DFT results

Crystal, Case, Theory, Remark, Result
amorphous InGaZnO4 (cooled at 3 K/ps), "In atom (neighbours O at 2.05, 2.07, 2.08, 2.20 and 2.29 Å; nearest metal Zn at 3.15 Å; 2.67 Å from the defect) at interstitial H (charge +1; as a hydroxyl; nearest metals In at 2.5 Å, In at 2.7 Å, In at 2.7 Å, Zn at 2.7 Å and Ga at 2.7 Å)", r2SCAN ΔSCF, "not checked against measurements; a learned potential made the glass; without the cell's charged background, about 0.2 eV higher per unit of positive charge", "In 3d chemical shift in binding energy, referenced to the average of all In sites in the defect-free film 0.43 eV"
amorphous In-Ga-Zn oxide (In:Ga:Zn = 5:1:6), "In atom (with a share of the trapped electrons; neighbours O at 2.12, 2.12 and 2.20 Å; nearest metal In at 2.79 Å; 2.3 Å from the defect) at an O vacancy holding one H (charge -1; as H on metal; the missing O was bonded to 2 In and 2 Zn; nearest metals Zn at 2.0 Å, Zn at 2.1 Å, In at 2.1 Å, In at 2.3 Å and In at 3.7 Å)", r2SCAN ΔSCF, "not checked against measurements; a learned potential made the glass; metals trap two of the electrons, and in HSE06 such forms are almost never as stable as charge +1; includes a lasting rearrangement of the glass; without the cell's charged background, about 0.2 eV higher per unit of positive charge", "In 3d chemical shift in binding energy, referenced to the average of all In sites in the defect-free film -0.06 eV"
amorphous oxide with a metal composition of In:Ga:Zn = 5:1:3, "In atom (with a share of the trapped electrons; neighbours O at 2.17, 2.21, 2.30, 2.34 and 2.39 Å; nearest metal Zn at 3.11 Å; 2.78 Å from the defect) at interstitial H (charge -1; as a hydroxyl; nearest metals Zn at 2.4 Å, In at 2.6 Å, In at 2.7 Å, In at 2.7 Å and In at 2.8 Å)", HSE06 ΔSCF on r2SCAN geometries, "not checked against measurements; a learned potential made the glass; it may ionize in a larger cell; metals trap two of the electrons, and in HSE06 such forms are almost never as stable as charge +1; without the cell's charged background, about 0.2 eV higher per unit of positive charge", "In 3d chemical shift in binding energy, referenced to the average of all In sites in the defect-free film -0.17 eV"
amorphous In-Ga oxide (In:Ga = 3:1), "In atom (neighbours O at 2.03, 2.11, 2.15 and 2.27 Å; H at 1.83 Å; nearest metal Ga at 3.04 Å; 1.83 Å from the defect) at interstitial H (charge -1; as H on metal; nearest metals In at 1.8 Å, In at 2.0 Å, Ga at 2.4 Å, In at 2.9 Å and In at 3.5 Å)", LAK ΔSCF on r2SCAN geometries, "not checked against measurements; a learned potential made the glass; usually not the lowest form at this charge; includes a lasting rearrangement of the glass; without the cell's charged background, about 0.2 eV higher per unit of positive charge", "In 3d chemical shift in binding energy, referenced to the average of all In sites in the defect-free film 0.10 eV"
amorphous oxide with a metal composition of In:Ga:Zn = 2:1:2, "In atom (neighbours O at 2.09, 2.11, 2.15, 2.17 and 2.18 Å; nearest metal Zn at 2.99 Å), pristine structure from quench run 3", HSE06 ΔSCF on r2SCAN geometries, not checked against measurements; a learned potential made the glass, "In 3d chemical shift in binding energy, referenced to the average of all In sites in the defect-free film 0.06 eV"
amorphous oxide with a metal composition of In:Ga:Zn = 3:1:1, "In atom (with a share of the trapped electrons; neighbours O at 2.12, 2.16, 2.18 and 2.57 Å; nearest metal Zn at 2.93 Å; 1.77 Å from the defect) at an O vacancy (charge 0; the missing O was bonded to 2 In and 2 Zn; nearest metals In at 1.8 Å, Zn at 2.0 Å, Zn at 2.1 Å, In at 2.4 Å and Zn at 3.2 Å)", HSE06 ΔSCF on r2SCAN geometries, not checked against measurements; a learned potential made the glass, "In 3d chemical shift in binding energy, referenced to the average of all In sites in the defect-free film -0.62 eV"
amorphous oxide with a metal composition of In:Ga:Zn = 10:1:1, "In atom (neighbours O at 2.10, 2.12, 2.18, 2.22, 2.28 and 2.43 Å; nearest metal Zn at 3.14 Å), pristine structure from quench run 3", HSE06 ΔSCF on r2SCAN geometries, not checked against measurements; a learned potential made the glass, "In 3d chemical shift in binding energy, referenced to the average of all In sites in the defect-free film 0.03 eV"
amorphous In-Zn-O with In:Zn = 1:2, "In atom (neighbours O at 2.05, 2.11, 2.15, 2.17 and 2.21 Å; nearest metal Zn at 2.99 Å; 2.37 Å from the defect) at an O vacancy (charge +2; the missing O was bonded to 3 In and 2 Zn; nearest metals Zn at 2.2 Å, In at 2.4 Å, In at 2.4 Å, Zn at 2.4 Å and In at 2.6 Å)", r2SCAN ΔSCF, "not checked against measurements; a learned potential made the glass; without the cell's charged background, about 0.2 eV higher per unit of positive charge", "In 3d chemical shift in binding energy, referenced to the average of all In sites in the defect-free film 0.21 eV"
amorphous In2O3, "In atom (neighbours O at 2.12, 2.14, 2.15, 2.18 and 2.18 Å; nearest metal In at 3.18 Å; 2.69 Å from the defect) at interstitial H (charge +1; as a hydroxyl; nearest metals In at 2.7 Å, In at 2.7 Å, In at 2.8 Å, In at 3.1 Å and In at 3.3 Å)", HSE06 ΔSCF on r2SCAN geometries, "not checked against measurements; a learned potential made the glass; includes a lasting rearrangement of the glass; without the cell's charged background, about 0.2 eV higher per unit of positive charge", "In 3d chemical shift in binding energy, referenced to the average of all In sites in the defect-free film 0.64 eV"
all-amorphous Al2O3-on-In3GaZn2O8 stack, In atom (bonded to 5 O at 2.05 to 2.17 Å; 2.2 Å from the defect's centre; 1.1 Å into the amorphous In3GaZn2O8 from the interface) at an O vacancy (charge +2; 0.1 Å into the amorphous In3GaZn2O8 from the interface) in a stack, HSE06 ΔSCF, atoms' shifts narrowly missed their lab check; one small model of the interface; includes a wider rearrangement of the stack; atoms move off their sites, In 3d core-level shift relative to the same atom in the defect-free structure 0.05 eV
amorphous oxide with a metal composition of In:Ga:Zn = 2:1:1, "In atom (neighbours O at 1.97, 2.04, 2.07 and 2.23 Å; nearest metal In at 3.16 Å; 2.47 Å from the defect) at an O vacancy (charge +2; the missing O was bonded to 2 In and 1 Zn; nearest metals In at 2.5 Å, In at 2.5 Å, Zn at 2.6 Å, Ga at 2.7 Å and Ga at 3.4 Å)", r2SCAN ΔSCF, "not checked against measurements; a learned potential made the glass; without the cell's charged background, about 0.2 eV higher per unit of positive charge", "In 3d chemical shift in binding energy, referenced to the average of all In sites in the defect-free film 0.48 eV"
amorphous oxide with a metal composition of In:Ga:Zn = 2:2:1, "In atom (with a share of the trapped electrons; neighbours O at 2.10, 2.12, 2.32 and 2.40 Å; nearest metal In at 2.77 Å; 2.47 Å from the defect) at interstitial H (charge -1; as a hydroxyl; nearest metals In at 2.5 Å, In at 2.7 Å, Ga at 2.8 Å, In at 2.8 Å and In at 2.9 Å)", LAK ΔSCF on r2SCAN geometries, "not checked against measurements; a learned potential made the glass; metals trap two of the electrons, and in HSE06 such forms are almost never as stable as charge +1; without the cell's charged background, about 0.2 eV higher per unit of positive charge", "In 3d chemical shift in binding energy, referenced to the average of all In sites in the defect-free film -0.35 eV"
amorphous oxide with a metal composition of In:Ga:Zn = 3:2:1, "In atom (with a share of the trapped electrons; neighbours O at 2.13, 2.16, 2.22 and 2.26 Å; nearest metal In at 2.80 Å; 2.09 Å from the defect) at an O vacancy holding one H (charge -1; as H on metal; the missing O was bonded to 2 In and 2 Ga; nearest metals Ga at 2.0 Å, In at 2.1 Å, In at 2.2 Å, Ga at 2.2 Å and In at 3.5 Å)", LAK ΔSCF on r2SCAN geometries, "not checked against measurements; a learned potential made the glass; metals trap two of the electrons, and in HSE06 such forms are almost never as stable as charge +1; without the cell's charged background, about 0.2 eV higher per unit of positive charge", "In 3d chemical shift in binding energy, referenced to the average of all In sites in the defect-free film -0.48 eV"
amorphous oxide with a metal composition of In:Ga:Zn = 3:1:2, "In atom (neighbours O at 2.06, 2.06, 2.11 and 2.14 Å; nearest metal Zn at 3.19 Å; 2.31 Å from the defect) at an O vacancy (charge +2; the missing O was bonded to 2 In and 1 Ga; nearest metals In at 2.3 Å, In at 2.4 Å, Ga at 2.6 Å, Zn at 3.4 Å and Ga at 3.5 Å)", r2SCAN ΔSCF, "not checked against measurements; a learned potential made the glass; without the cell's charged background, about 0.2 eV higher per unit of positive charge", "In 3d chemical shift in binding energy, referenced to the average of all In sites in the defect-free film 0.84 eV"
amorphous In-Ga-Zn oxide (In:Ga:Zn = 1:2:1), "In atom (with a share of the trapped electrons; neighbours O at 2.12, 2.14, 2.22, 2.31 and 2.52 Å; nearest metal Ga at 2.60 Å; 4.31 Å from the defect) at interstitial H (charge -1; as a hydroxyl; nearest metals Ga at 2.4 Å, In at 2.5 Å, Ga at 2.8 Å, Ga at 2.9 Å and In at 3.0 Å)", LAK ΔSCF on r2SCAN geometries, "not checked against measurements; a learned potential made the glass; it may ionize in a larger cell; metals trap two of the electrons, and in HSE06 such forms are almost never as stable as charge +1; includes a lasting rearrangement of the glass; without the cell's charged background, about 0.2 eV higher per unit of positive charge", "In 3d chemical shift in binding energy, referenced to the average of all In sites in the defect-free film -0.93 eV"
amorphous In-Ga-O with In:Ga = 1:1, "In atom (neighbours O at 2.00, 2.05, 2.07 and 2.11 Å; nearest metal In at 3.16 Å; 2.55 Å from the defect) at interstitial H (charge +1; as a hydroxyl; nearest metals In at 2.6 Å, In at 2.7 Å, Ga at 2.8 Å, In at 2.8 Å and Ga at 2.9 Å)", HSE06 ΔSCF on r2SCAN geometries, "not checked against measurements; a learned potential made the glass; without the cell's charged background, about 0.2 eV higher per unit of positive charge", "In 3d chemical shift in binding energy, referenced to the average of all In sites in the defect-free film 0.23 eV"
amorphous In-Zn oxide (In:Zn = 5:1), "In atom (neighbours O at 2.12, 2.13, 2.16, 2.18 and 2.34 Å; H at 1.98 Å; nearest metal In at 3.16 Å; 1.98 Å from the defect) at interstitial H (charge -1; as H on metal; nearest metals In at 2.0 Å, In at 2.0 Å, In at 2.7 Å, In at 3.1 Å and In at 3.2 Å)", r2SCAN ΔSCF, "not checked against measurements; a learned potential made the glass; usually not the lowest form at this charge; includes a lasting rearrangement of the glass; without the cell's charged background, about 0.2 eV higher per unit of positive charge", "In 3d chemical shift in binding energy, referenced to the average of all In sites in the defect-free film 0.10 eV"
amorphous oxide with a metal composition of In:Ga:Zn = 1:1:2, "In atom (with a share of the trapped electrons; neighbours O at 2.13, 2.16, 2.22 and 2.28 Å; nearest metal In at 2.94 Å; 2.8 Å from the defect) at interstitial H (charge -1; as a hydroxyl; nearest metals Zn at 2.3 Å, In at 2.5 Å, In at 2.8 Å, Zn at 2.8 Å and Ga at 3.1 Å)", LAK ΔSCF on r2SCAN geometries, "not checked against measurements; a learned potential made the glass; it may ionize in a larger cell; metals trap two of the electrons, and in HSE06 such forms are almost never as stable as charge +1; includes a lasting rearrangement of the glass; without the cell's charged background, about 0.2 eV higher per unit of positive charge", "In 3d chemical shift in binding energy, referenced to the average of all In sites in the defect-free film -0.79 eV"
amorphous In-Zn-O with In:Zn = 2:1, "In atom (with a share of the trapped electrons; neighbours O at 2.16, 2.17 and 2.20 Å; nearest metal In at 3.33 Å; 1.71 Å from the defect) at an O vacancy (charge 0; the missing O was bonded to 3 In; nearest metals In at 1.7 Å, In at 1.8 Å, In at 2.8 Å, In at 3.3 Å and In at 3.7 Å)", r2SCAN ΔSCF, not checked against measurements; a learned potential made the glass, "In 3d chemical shift in binding energy, referenced to the average of all In sites in the defect-free film -0.24 eV"
all-amorphous Al2O3-on-InGaZnO4 stack, In atom (bonded to 6 O at 2.06 to 2.33 Å; 3.5 Å from the defect's centre; 4.3 Å into the amorphous InGaZnO4 from the interface) at a Ga vacancy with added 2 H (charge +1; 2.0 Å into the amorphous InGaZnO4 from the interface) in a stack, r2SCAN ΔSCF on HSE06 geometries, atoms' shifts narrowly missed their lab check; one small model of the interface; includes a wider rearrangement of the stack; a lower structure may be missing, In 3d core-level shift relative to the same atom in the defect-free structure -0.26 eV
amorphous oxide with a metal composition of In:Ga:Zn = 4:1:1, "In atom (neighbours O at 2.06, 2.25, 2.26, 2.27 and 2.29 Å; H at 1.83 Å; nearest metal Zn at 3.12 Å; 1.83 Å from the defect) at interstitial H (charge -1; as H on metal; nearest metals In at 1.8 Å, In at 2.0 Å, In at 2.9 Å, In at 3.0 Å and Ga at 3.0 Å)", r2SCAN ΔSCF, "not checked against measurements; a learned potential made the glass; usually not the lowest form at this charge; without the cell's charged background, about 0.2 eV higher per unit of positive charge", "In 3d chemical shift in binding energy, referenced to the average of all In sites in the defect-free film -0.30 eV"
amorphous In-Ga-O with In:Ga = 1:2, "In atom (neighbours O at 2.05, 2.05, 2.22, 2.27 and 2.27 Å; nearest metal Ga at 3.02 Å), pristine structure from quench run 2", r2SCAN ΔSCF, not checked against measurements; a learned potential made the glass, "In 3d chemical shift in binding energy, referenced to the average of all In sites in the defect-free film 0.16 eV"